Crystal	Space group	Theory	Remark	Energy of mixing from BaCaAu2Bi2 and BaCaAg2Bi2 in the P-3m1 structure [meV/atom]
Bi4Au3AgCa2Ba2	Cm	r²SCAN	doubtful: it includes the strain energy of another functional's geometry	3.617